When [Ce(NO3)(OH)(H2O)6]2+ in water (capped square antiprismatic, singlet, ligand bound by 2 O; ligand, in any protonation state: nitrate) is calculated with ωB97M-V/SMD//B3LYP-D4 with 12 explicit outer waters, the total charge on the outer waters from IAO population analysis is 0.61 e.
When [Co(C2H5O7P2)(H2O)3] in water (octahedral, quintet, ligand bound by 1 alcohol O and 2 phosphoryl O, protonated at phosphoryl O ×2; ligand, in any protonation state: 1-hydroxyethane-1,1-diphosphonate) is calculated with ωB97M-V/SMD//B3LYP-D4 with 12 explicit outer waters (remark: a ligand is largely a radical, so the oxidation state is only formal), the total charge on the outer waters from IAO population analysis is 0.23 e.
When [Cd(C6H4O2)2(H2O)2]2- in aqueous media (octahedral, singlet, ligand bound by 4 phenolic O; ligand, in any protonation state: catecholate) is calculated with ωB97M-V/SMD//B3LYP-D4 with 12 explicit outer waters, the total charge on the outer waters from IAO population analysis is -0.65 e.
We ran ωB97M-V/SMD//B3LYP-D4 with 12 explicit outer waters on aqueous [WO2F2(OH)2]³⁻ (octahedral, doublet) and found that its total charge on the outer waters from IAO population analysis is -0.87 e.
When aqueous [Ni(C3H4N2)2(OH)(H2O)3]⁺ (octahedral, triplet, ligand bound by 2 ring N, protonated at ring N ×2; ligand, in any protonation state: pyrazole) is calculated with ωB97M-V/SMD//B3LYP-D4 with 12 explicit outer waters, the total charge on the outer waters from IAO population analysis is 0.03 e.
We ran ωB97M-V/SMD//B3LYP-D4 with 12 explicit outer waters on aqueous [TeF4(OH)]⁻ (square pyramidal, singlet) and found that its total charge on the outer waters from IAO population analysis is -0.17 e.
When aqueous [Cr(H3SiO4)2(H2O)4]⁺ (octahedral, quartet, ligand bound by 2 O, protonated at O ×6; ligand, in any protonation state: silicate) is calculated with ωB97M-V/SMD//B3LYP-D4 with 12 explicit outer waters, the total charge on the outer waters from IAO population analysis is 0.49 e.
When [Ga(C6H12NO4)(H2O)2]2+ in water (octahedral, singlet, ligand bound by 2 alcohol OH, 1 amine N and 1 carboxyl O, protonated at coordinated alcohol O ×2; ligand, in any protonation state: bicinate) is calculated with ωB97M-V/SMD//B3LYP-D4 with 12 explicit outer waters, the total charge on the outer waters from IAO population analysis is 0.61 e.
When aqueous [WO(C7H4O3)(OH)2(H2O)] (octahedral, singlet, ligand bound by 1 carboxyl O and 1 phenolic O; ligand, in any protonation state: salicylate) is calculated with ωB97M-V/SMD//B3LYP-D4 with 12 explicit outer waters, the total charge on the outer waters from IAO population analysis is 0.19 e.
We ran ωB97M-V/SMD//B3LYP-D4 with 12 explicit outer waters on aqueous-phase [Ru(C5H7O2)2(H2O)2]+ (octahedral, doublet, ligand bound by 4 carbonyl O; ligand, in any protonation state: acetylacetonate) and found that its total charge on the outer waters from IAO population analysis is 0.14 e.
We ran ωB97M-V/SMD//B3LYP-D4 with 12 explicit outer waters on [Bi(C6H5O2)(H2O)7]2+ in water (dodecahedral, singlet, ligand bound by 1 phenolic O, protonated at phenolic O; ligand, in any protonation state: catecholate) and found that its total charge on the outer waters from IAO population analysis is 0.54 e.
When aqueous [Pd(C2H8N2)2]²⁺ (square planar, singlet, ligand bound by 4 amine N; ligand, in any protonation state: ethylenediamine) is calculated with ωB97M-V/SMD//B3LYP-D4 with 12 explicit outer waters, the total charge on the outer waters from IAO population analysis is 0.25 e.
When [Ti(C2H5NO2)(OH)(H2O)4]2+ in water (octahedral, doublet, ligand bound by 1 carboxyl O, protonated at amine N; ligand, in any protonation state: glycinate) is calculated with ωB97M-V/SMD//B3LYP-D4 with 12 explicit outer waters, the total charge on the outer waters from IAO population analysis is 0.52 e.
When [Ta(C6H5O3)(OH)4] in water (octahedral, singlet, ligand bound by 1 carbonyl O and 1 phenolic O; ligand, in any protonation state: maltolate) is calculated with ωB97M-V/SMD//B3LYP-D4 with 12 explicit outer waters, the total charge on the outer waters from IAO population analysis is -0.07 e.
We ran ωB97M-V/SMD//B3LYP-D4 with 12 explicit outer waters on [Zn(C3H4N2)3(H2O)3]2+ in water (octahedral, singlet, ligand bound by 3 ring N, protonated at ring N ×3; ligand, in any protonation state: imidazole) and found that its total charge on the outer waters from IAO population analysis is 0.43 e.
We ran ωB97M-V/SMD//B3LYP-D4 with 12 explicit outer waters on [Pb(C2H4NO2)(OH)(H2O)] in water (seesaw, singlet, ligand bound by 1 amine N and 1 carboxyl O; ligand, in any protonation state: glycinate) and found that its total charge on the outer waters from IAO population analysis is -0.22 e.
When aqueous [TaO(C6H4O2)(OH)3]²⁻ (octahedral, singlet, ligand bound by 2 phenolic O; ligand, in any protonation state: catecholate) is calculated with ωB97M-V/SMD//B3LYP-D4 with 12 explicit outer waters, the total charge on the outer waters from IAO population analysis is -0.62 e.
We ran ωB97M-V/SMD//B3LYP-D4 with 12 explicit outer waters on [VO(HPO4)(H2O)4] in water (octahedral, doublet, ligand bound by 1 phosphoryl O, protonated at phosphoryl O; ligand, in any protonation state: phosphate) and found that its total charge on the outer waters from IAO population analysis is 0.20 e.
We ran ωB97M-V/SMD//B3LYP-D4 with 12 explicit outer waters on [VO(SO4)(H2O)4] in water (octahedral, doublet, ligand bound by 1 sulfuryl O; ligand, in any protonation state: sulfate) and found that its total charge on the outer waters from IAO population analysis is 0.26 e.
We ran ωB97M-V/SMD//B3LYP-D4 with 12 explicit outer waters on aqueous-phase [Y(C2H6O7P2)(H2O)6]+ (square antiprismatic, singlet, ligand bound by 2 phosphoryl O, protonated at alcohol O and phosphoryl O ×2; ligand, in any protonation state: 1-hydroxyethane-1,1-diphosphonate) and found that its total charge on the outer waters from IAO population analysis is 0.33 e.
We ran ωB97M-V/SMD//B3LYP-D4 with 12 explicit outer waters on aqueous [Pt(NH2OH)2(H2O)2]²⁺ (square planar, singlet, ligand bound by 2 amine N, protonated at O on N ×2; ligand, in any protonation state: hydroxylamine) and found that its total charge on the outer waters from IAO population analysis is 0.58 e.
When [SbOF4(OH)]2- in aqueous media (oct., spin mult. 1) is calculated with ωB97M-V/SMD//B3LYP-D4 with 12 explicit outer waters, the total charge on the outer waters from IAO population analysis is -0.47 e.
When aqueous-phase [VF2(OH)2(H2O)2]− (octahedrally coordinated, triplet spin state) is calculated with ωB97M-V/SMD//B3LYP-D4 with 12 explicit outer waters, the total charge on the outer waters from IAO population analysis is -0.30 e.
We ran ωB97M-V/SMD//B3LYP-D4 with 12 explicit outer waters on aqueous [Cu(C6H8N3O2)(H2O)] (trigonal planar, singlet, ligand bound by 1 amine N and 1 ring N, protonated at ring N; ligand, in any protonation state: L-histidinate) and found that its total charge on the outer waters from IAO population analysis is -0.08 e.